First-principles data

formula; case; functional; remark; result
NH3-promoted hydrolytic scission of the Si–O bond of Si(OH)2-O in the cyclic cluster Si(OH)2O(SiH2O)2 modelling strained SiO2, in water; plus 3 explicit H2O, etchant conc. 1 M, proceeding associatively; LC-ωPBE-D3(BJ)/SMD//B3LYP-D4; "this method missed its lab check; the change with temperature is unreliable"; log10 k (Eyring, per bond, k in s⁻¹, 80 °C, 1 M etchant) 3.7
aqueous cleavage of the Si-C bond of the corner unit Si(OH)-CH2 of the Si4(CH2)6 cage, H-terminated at its other corners (cluster model of SiC), by OH⁻; plus 3 explicit H2O, etchant conc. 1 M, proceeding associatively; ωB97M-V/C-PCM//B3LYP-D4; "this method missed its lab check; the change with temperature is unreliable"; log10 k (Eyring, per bond, k in s⁻¹, 80 °C, 1 M etchant) -6.7
Si–O bond cleavage in SiF3-OSiH3 (a cluster model of SiO2) by aqueous F⁻ in the presence of NH4⁺; 1 M pre-complexed etchant, +3 explicit H2O, associative route; ωB97M-V/C-PCM//B3LYP-D4; "this method missed its lab check; the change with temperature is unreliable"; log10 of the Eyring rate constant per bond (s⁻¹) at 80 °C and 1 M preassociated etchant 6.7
aqueous oxidation of the Si-B bond of SiH2(OH)-BH3⁻ (a cluster model of boron-doped silicon) by H2O2 with HCl; one-step oxidation mechanism, with 3 additional explicit waters, etchant as a preformed complex at 1 M; r²SCAN-D4/SMD//B3LYP-D4; "this method missed its lab check; the change with temperature is unreliable; another of the molecules may react from a side branch more easily; a lower path may exist"; log10 of the Eyring rate constant per bond (s⁻¹) at 80 °C and 1 M preassociated etchant 2.4
aqueous Si(OH)2F-OSiH3 + HF2⁻ reaction (Si–O cleavage, SiO2 cluster model); plus 6 explicit H2O, etchant conc. 1 M, proceeding associatively; PBE0-D3(BJ)/SMD//B3LYP-D4; "this method missed its lab check; the change with temperature is unreliable"; log10 k (Eyring, per bond, k in s⁻¹, 80 °C, 1 M etchant) 5.6
H2PO4⁻-induced splitting of the Si–N bond of the water-solvated silicon nitride cluster Si(NH2)2F-NHSiH3; plus 3 explicit H2O, etchant conc. 1 M, proceeding associatively; ωB97M-V/C-PCM//B3LYP-D4; "this method missed its lab check; the change with temperature is unreliable; probably overstates the barrier, as another protonated group would leave first; rough, as its top isn't a saddle; B3LYP-D4 and ωB97M-V disagree, so the saddle may be misplaced; ωB97M-V's Si-N barriers are far below those from measured etch rates"; "log10 k (Eyring, per bond, k in s⁻¹, 80 °C, 1 M etchant) 3.1; log10 k (Eyring, per bond, k in s⁻¹, 160 °C, 1 M etchant) 5.1"
aqueous cleavage of the Si-C bond of SiF3-CH2SiH3 (a cluster model of SiC or SiCO) by HF with H3O⁺; 1 M pre-complexed etchant, +3 explicit H2O, associative route; r²SCAN-D4/SMD//B3LYP-D4; "this method missed its lab check; the change with temperature is unreliable"; log10 of the Eyring rate constant per bond (s⁻¹) at 80 °C and 1 M preassociated etchant -9.2
aqueous cleavage of the In-N bond of InCl2(H2O)-NHIn(OH)2(H2O) (a cluster model of InN) by H2O2 (keeping its O-O bond); extra explicit waters: 3, etchant: 1 M, path: new group binds to the metal first; r²SCAN-D4/SMD//B3LYP-D4; "this method missed its lab check; the change with temperature is unreliable; the metal has fewer neighbors than in many solids, so may react far more easily than its film; the metal may hold too few waters; ωB97M-V's barriers on metals are below measured ones; forms with a further bridge, which can be much lower, were left out"; log10 k (Eyring, per bond, k in s⁻¹, 80 °C, 1 M etchant) 4.1
aqueous GeH2(SiH3)-SiH3 + OH⁻ reaction (Ge–Si cleavage, SiGe cluster model); reactants plus 6 explicit H2O, etchant conc. 1 M, direct non-adduct route; PBE0-D3(BJ)/SMD//B3LYP-D4; "this method missed its lab check; the change with temperature is unreliable; ωB97M-V's barriers for Ge and SiGe are far above those from measured etch rates"; log10 k (Eyring, per bond, k in s⁻¹, 80 °C, 1 M etchant) -6.3
the aqueous cleavage of the Si-Si bond of Si(OH)3-Si(GeH3)3 (a cluster model of SiGe) by water; 3 further explicit waters, in pure water, direct path with no adduct; r²SCAN-D4/SMD//B3LYP-D4; "this method missed its lab check; the change with temperature is unreliable"; "log10 k (Eyring, per bond, k in s⁻¹, 80 °C, pure water) 0.6; log10 k (Eyring, per bond, k in s⁻¹, 160 °C, pure water) 1.2"
Sc(OH)2(H2O)-OSi(OH)3 + HF2⁻ reaction in water (Sc–O bond breaking, Sc silicate cluster model); extra explicit waters: 3, etchant: 1 M, path: new group binds to the metal first; LC-ωPBE-D3(BJ)/SMD//B3LYP-D4; "this method missed its lab check; the change with temperature is unreliable; the metal has fewer neighbors than in many solids, so may react far more easily than its film; the metal may hold too few waters; ωB97M-V's barriers on metals are below measured ones; forms with a further bridge, which can be much lower, were left out"; log10 k (Eyring, per bond, k in s⁻¹, 80 °C, 1 M etchant) 6.1
Nb-N bond-breaking reaction in wet etching of an oxidized niobium nitride surface (modeled as the cluster NbO(OH)2-NHNbO(OH)2) by aqueous HCl; 1 M pre-complexed etchant, +3 explicit H2O, new metal-ligand bond forms first; r²SCAN-D4/SMD//B3LYP-D4; "this method missed its lab check; the change with temperature is unreliable; the metal has fewer neighbors than in many solids, so may react far more easily than its film; the metal may hold too few waters; ωB97M-V's barriers on metals are below measured ones; forms with a further bridge, which can be much lower, were left out"; log10 of the Eyring rate constant per bond (s⁻¹) at 80 °C and 1 M preassociated etchant 8.1
rupture of the SiH-Si backbond by HF2⁻ in an aqueous medium at a dimer of Si(100) modeled as a Si9 cage with H termination; plus 3 explicit H2O, etchant conc. 1 M, proceeding associatively; PBE0-D3(BJ)/SMD//B3LYP-D4; "this method missed its lab check; the change with temperature is unreliable"; log10 k (Eyring, per bond, k in s⁻¹, 80 °C, 1 M etchant) -5.2
the aqueous cleavage of the Si-F bond of Si(OH)3-F by acid hydrolysis with H3O⁺; 6 further explicit waters, etchant at 1 mol/L, associative path; ωB97M-V/C-PCM//B3LYP-D4; "this method missed its lab check; the change with temperature is unreliable; probably too high, as the hydronium must stay beside the bond"; "log10 k (Eyring, per bond, k in s⁻¹, 80 °C, 1 M etchant) -2.1; log10 k (Eyring, per bond, k in s⁻¹, 160 °C, 1 M etchant) -1.4"
hydrolytic cleavage of the silicon–germanium bond of the SiGe model compound SiH2(OH)-GeH3 facilitated by aqueous NH3; plus 3 explicit H2O, etchant conc. 1 M, proceeding associatively; r²SCAN-D4/SMD//B3LYP-D4; "this method missed its lab check; the change with temperature is unreliable; ωB97M-V's barriers for Ge and SiGe are far above those from measured etch rates"; log10 k (Eyring, per bond, k in s⁻¹, 80 °C, 1 M etchant) 5.3
aqueous cleavage of the Si-N bond of SiCl(OH)2-NHSiH3 (a cluster model of nitride with leftover Cl) by HO2⁻ (keeping its O-O bond); plus 3 explicit H2O, etchant conc. 1 M, proceeding associatively; LC-ωPBE-D3(BJ)/SMD//B3LYP-D4; "this method missed its lab check; the change with temperature is unreliable; ωB97M-V's Si-N barriers are far below those from measured etch rates"; log10 k (Eyring, per bond, k in s⁻¹, 80 °C, 1 M etchant) 4.6